Computed values

When NiO<sub>6</sub>SeZn<sub>2</sub> (space group C2/c) is calculated with r2SCAN+U, the density of states effective mass for electrons is 0.21 m0, the electron effective density of states (Nc) at 300 K is 2.4e+18 cm⁻³, the gap to the next-higher conduction band in the same spin channel is 1.73 eV, the separation between E<sub>c</sub>↑ and E<sub>c</sub>↓ is 0.07 eV, the effective hole mass is 2.8 m0 and the valence band DOS mass is 2.5 m0.
We ran r2SCAN+rVV10 on C<sub>5</sub>H<sub>7</sub>FO<sub>4</sub> (space group P2<sub>1</sub>/c) and found that its density of states effective mass for electrons is 11 m0, its electron effective density of states (Nc) at 300 K is 8.7e+20 cm⁻³, its splitting between the lowest and second-lowest conduction bands is 0.00 eV, its effective hole mass is 22 m0, its valence band DOS mass is 18 m0 and its 300 K effective density of valence-band states N<sub>V</sub> is 2e+21 cm⁻³.
When MgNiF4 (space group I41md) is calculated with r2SCAN+U, the density of states effective mass for electrons is 6.7 m0, the electron effective density of states (Nc) at 300 K is 4.3e+20 cm⁻³, the gap to the next-higher conduction band in the same spin channel is 0.08 eV, the effective hole mass is 8.0 m0, the valence band DOS mass is 10 m0 and the 300 K effective density of valence-band states N<sub>V</sub> is 8.3e+20 cm⁻³.
We ran r2SCAN+U on Co<sub>2</sub>K<sub>2</sub>O<sub>6</sub>Pt (space group C2/m) and found that its density of states effective mass for electrons is 4.9 m0, its electron effective density of states (Nc) at 300 K is 2.7e+20 cm⁻³, its splitting between the lowest and second-lowest conduction bands is 0.05 eV, its effective hole mass is 3.7 m0, its valence band DOS mass is 11 m0 and its 300 K effective density of valence-band states N<sub>V</sub> is 9.1e+20 cm⁻³.